Simulation summary

formula  symmetry  case  method  remark  result
Fe2Ni5 (100)  C2/c, No. 15  film thickness 10.9 Å  r2SCAN+rVV10  -  density of states within about 0.2 eV of the Fermi level 0.782 states/eV per atom; spin polarisation near the Fermi level -65.98 %; largest spin moment on one atom 3.135 μB
Hf2NbWC4  C2/m, No. 12  -  LDA  -  density of states within about 0.2 eV of the Fermi level 0.329 states/eV per atom
SrRhGa (101)  P4/nmm, No. 129  film thickness 7.5 Å  MVS  -  density of states within about 0.2 eV of the Fermi level 0.628 states/eV per atom
CaLa2As2  P4/mbm, No. 127  -  PBEsol  -  density of states within about 0.2 eV of the Fermi level 0.520 states/eV per atom; shear modulus (Hill average) 39.48 GPa; Young's modulus (Hill average) 97.89 GPa; elastic constant C11 109.0 GPa; elastic constant C12 33.53 GPa; elastic constant C13 39.60 GPa
TiPdAu2 (100)  Pmmn, No. 59  film thickness 9.4 Å  rev-vdW-DF2  -  density of states within about 0.2 eV of the Fermi level 0.800 states/eV per atom
PdAu2Cu2Zn2  -  (001) film, around 12 Å in thickness, indices relative to the ordered structure's axes  SG4  doubtful  density of states within about 0.2 eV of the Fermi level 0.310 states/eV per atom
U2Ni2Sn (100)  P4/mbm, No. 127  film thickness 10.0 Å  LDA  -  density of states within about 0.2 eV of the Fermi level 1.982 states/eV per atom; spin polarisation near the Fermi level 37.08 %; largest spin moment on one atom 1.059 μB
MgZrSn  -  (001) film, around 8 Å in thickness, indices relative to the ordered structure's axes  PBEsol  -  density of states within about 0.2 eV of the Fermi level 0.851 states/eV per atom
VZnGa2  -  (100) film, around 9 Å in thickness  HSE06  -  density of states within about 0.2 eV of the Fermi level 0.265 states/eV per atom; spin polarisation near the Fermi level -81.34 %; largest spin moment on one atom 2.296 μB
MnFe2Ni3  C2/m  (100) surface, 11.1 Å film  r2SCAN+rVV10  -  density of states within about 0.2 eV of the Fermi level 0.852 states/eV per atom; spin polarisation near the Fermi level -65.19 %; largest spin moment on one atom 3.691 μB
BaCaPt2Ga2  P-3m1  (11-20) surface, 8.8 Å film  r2SCAN  -  density of states within about 0.2 eV of the Fermi level 0.490 states/eV per atom
Sc4PdAg3 (110)  P4/mmm, No. 123  film thickness 9.4 Å  PBEsol  doubtful: the k-mesh, or the interpolation on it, may be too coarse  density of states within about 0.2 eV of the Fermi level 0.942 states/eV per atom
Sc4Zn3Al  R-3m  (11-20) surface, 4.7 Å film  HSE12  -  density of states within about 0.2 eV of the Fermi level 0.806 states/eV per atom
Co2NiTe6  P-31m, No. 162  -  rVV10  doubtful: the k-mesh, or the interpolation on it, may be too coarse  density of states within about 0.2 eV of the Fermi level 0.558 states/eV per atom
HfZrBiSb  -  (11-20) film, around 10 Å in thickness  PBEsol  -  density of states within about 0.2 eV of the Fermi level 0.679 states/eV per atom
ScPt  -  (110) film, thickness ≈ 14 Å, Ir substituted for the outermost Pt  HSE06  -  density of states within about 0.2 eV of the Fermi level 0.442 states/eV per atom
SrCaRhGa (11-20)  R3m, No. 160  film thickness 6.4 Å  PBEsol  -  density of states within about 0.2 eV of the Fermi level 0.731 states/eV per atom
CoPt2Al4 (10-11)  R-3m, No. 166  film thickness 10.7 Å  r2SCAN  -  density of states within about 0.2 eV of the Fermi level 0.198 states/eV per atom
YHfSb  P4/nmm  (100) surface, 8.5 Å film  HSE06  -  density of states within about 0.2 eV of the Fermi level 0.830 states/eV per atom
YZr4N4 (001)  I4/m, No. 87  film thickness 6.8 Å  PBEsol  -  density of states within about 0.2 eV of the Fermi level 0.403 states/eV per atom
V2S3  R-3c  -  HSE06  doubtful: a missing or small moment may come from starting with too little spin, or none  density of states within about 0.2 eV of the Fermi level 0.253 states/eV per atom
Ti2Co3Si (10-10)  P63/mmc, No. 194  film thickness 12.4 Å  r2SCAN  -  density of states within about 0.2 eV of the Fermi level 0.960 states/eV per atom
UPS (100)  P4/nmm, No. 129  film thickness 7.4 Å  PBEsol+D4  -  density of states within about 0.2 eV of the Fermi level 1.822 states/eV per atom; spin polarisation near the Fermi level 89.15 %; largest spin moment on one atom 1.625 μB
La3Zn2Sn2  Immm  (010) surface, 9.0 Å film  HSE06  -  density of states within about 0.2 eV of the Fermi level 0.724 states/eV per atom